Simulation summary

[PBEsol] GeSbF5 in C2/c, #15: formation enthalpy = -2.1 eV/atom
[PBEsol] Ca2Sn3O8 in C2/m, #12, at 15 gigapascals: lowest zone-center optical phonon frequency (negative if imaginary) = 110.6 cm⁻¹, average high-frequency dielectric constant = 3.743, n_avg (long-wavelength limit, mean over directions) = 1.935
[MACE-MPA-0 (machine-learned potential)] Ta5Pd in Cmmm, #65: formation enthalpy = -0.1 eV/atom
[PBEsol] Hg2GaAl in C2/m, on the lattice of Zn2GaAl: lowest zone-center optical phonon frequency (negative if imaginary) = 59.01 cm⁻¹
[SevenNet-0+D3(BJ) (machine-learned potential)] Zn2PN3 in Cmc21, #36, biaxially strained by -1% in the (010) plane: energy difference ΔE with respect to the unstrained lattice = 1.996 meV/atom, direction-averaged in-plane stress σip (positive for tension) = -3.063 GPa
[PBEsol] HfZrGe in P4/nmm, #129: atomic volume = 19 Å³/atom
[r²SCAN] Lu3AsS2 in P-3m1: ρ(300 K) = 26 μΩ-cm
[r2SCANh] CaMgVI6 in P312, #149, biaxially strained by +2% in the (0001) plane: highest spin magnetic moment among all atomic sites = 2.683 μ_B
[r²SCAN] SnPb3Ge4Si4 in P1: formation enthalpy = 0.2 eV/atom
[SCAN+rVV10] Li2TiTeO6 in R3: atomic volume = 10 Å³/atom
[LDA] MgZnSe2 in P-4m2, #115, under biaxial strain of +2.25% in the (001) plane, other dimensions fixed: computed minimum vertical band gap = 1.565 eV
[HSE06] Ga2Al3P2N3 in R3m: formation enthalpy = -0.6 eV/atom
[r2SCAN+D3(BJ)] BSe in R-3m: lowest zone-center optical phonon frequency (negative if imaginary) = 132.6 cm⁻¹, Tr(κL)/3 at 300 K = 77.07 W/(m K), lattice contribution to the thermal conductivity normal to the c axis at 300 K = 113.5 W/(m K), c-axis lattice thermal conductivity at 300 K = 4.284 W/(m K), average lattice thermal conductivity of the isotopically pure crystal at 300 K = 162.6 W/(m K)
[r²SCAN] CdZr3N in Pmmm, on the lattice of MgZr3N: density of states within about 0.2 eV of the Fermi energy = 0.578 states/eV per atom, isotropically averaged Drude plasma energy = 3.268 eV, ρ × λ (directional average) = 19.32 10⁻¹⁶ Ω m²
[DD-r2SCANH] Cd3ZnS3Te in Pm, +1% biaxial strain in the (010) plane: computed Eg = 2.1 eV
[PBEsol] Cd3Hg2Te5 in I-4m2, #119: lowest zone-center optical phonon frequency (negative if imaginary) = 20.76 cm⁻¹
[PBEsol] WHfO4 in Imm2, #44: lowest zone-center optical phonon frequency (negative if imaginary) = 47.77 cm⁻¹
[SevenNet-0 (machine-learned potential)] CdHg2Zn2S5 in R3m, #160 (remark: without LO-TO splitting): highest optical phonon frequency at Γ = 294 cm⁻¹
[PBEsol] Hf3TaN in Pm-3m: atomic volume = 17 Å³/atom
[r2SCAN+D3(BJ)] BiSbSTeSe in Cm, #8: cell parameter a = 20.02 Å, cell parameter along the b axis = 4.115 Å, c-axis length = 7.172 Å, density = 6.427 g/cc, mean nearest-neighbour distance = 2.802 Å, conventional unit cell angle β = 95.40 deg
[PBEsol+DMFT] ScMo5 in C2/m, #12, at 6 gigapascals: maximum long-time d-shell magnetic moment in the paramagnetic phase = 0.082 μ_B, largest instantaneous d-shell moment m_inst = 1.761 μ_B, QP mass enhancement = 1.082
[N12-SX] ZrC2 in P6/mmm, #191, with the lattice vectors of ZrB2: density of states within about 0.2 eV of the Fermi energy = 0.249 states/eV per atom, average Fermi velocity = 10.01 10⁵ m/s
[B3LYP+SOC] BeMg3Se4 in I-42m, #121: computed Eg = 4.1 eV
[HSEsol] NiPt5Fe2 in I4/mmm, #139: atomic volume = 14 Å³/atom